Simulation summary

Within DFT-HSE06, K2TlCl3 [Immm] (biaxial ε∥ = +1%, (100) plane) (remark: without LO-TO splitting) is found to have a highest-frequency Γ mode without LO–TO splitting of 134 1/cm.